[HSE06] intermetallic MnPt4Co4 in #139: density of states within about 0.4 eV of the Fermi level = 0.377 states/eV per atom, spin polarisation near the Fermi level = -0.86 %, largest spin moment on one atom = 4.175 μB
[BEEF-vdW] magnesium cadmium mercury telluride (MgCd2HgTe4), (11-20)-oriented film, about 9 Å thick, with Se for the outermost Te: electron affinity = 4.5 eV
[HSE06] Nb5Ru3 in P4/mmm, neutral Nb-on-Ru antisite (site 2 of 2), 32-atom cell, Ru-rich (remark: doubtful: it includes the strain energy of another functional's geometry): formation energy = -0.3 eV
[r2SCAN] chromium nitride (Cr3N2) in #167: volume = 9 Å³ per atom
[HSE06] Ta4ScV7 in C2221, middle pair (remark: doubtful: it includes the strain energy of another functional's geometry): interaction energy of the pair (negative for attraction) = -0.912 eV
[HSE12s] intermetallic Ni7Zn3 in #12, (100) surface, 12.4 Å film (remark: doubtful: the run may have ended in a false, metastable or unconverged electronic or spin state): magnetic moment = 0.6 μB per atom
[PBEsol] ZrIrNiAl in F-43m, Tl substituting for Al, 1 in 8: substitution energy = 1.9 eV
[HSE06] Ba3Sr2Al5Sn in P-6m2, neutral Sn-on-Al antisite (4-fold site), 33-atom cell: density of states within about 0.4 eV of the Fermi level = 0.308 states/eV per atom
[HISS] cobalt platinum oxide (CoPt2O6) in #162, (10-10) surface, 13.2 Å film: magnetic moment = 0.6 μB per atom
[LDA] Cd2GeSe4 in #121, neutral Ge on the Cd site (GeCd), 35-atom cell (remark: doubtful): calculated widest gap near the Fermi level = 0.638 eV
[SOGGA] Sc4Co3Zn in P4/mmm, Ag substituting for Zn, 1 in 4: density of states within about 0.4 eV of the Fermi level = 0.624 states/eV per atom, spin polarisation near the Fermi level = 4.96 %, largest spin moment on one atom = 0.536 μB
[WC] BiLaMgBaO5 in #44: hole mass (harmonic mean over directions) = 1.669 m_e
[r2SCAN] AlTi4SiN2 in #187, neutral N on the Si site (NSi), 32-atom cell: density of states within about 0.4 eV of the Fermi level = 0.420 states/eV per atom
[rev-vdW-DF2] Hf5SSe9 in #8, nanosheet, 1 layer (remark: doubtful): electron effective mass = 0.34 electron masses
[BEEF-vdW] Co4AsSb3 in #25: density of states within about 0.4 eV of the Fermi level = 0.714 states/eV per atom
[SevenNet-0 (machine-learned potential)] SmSF in #129, (100) surface, 3.9 Å film: surface energy = 0.5 J/m²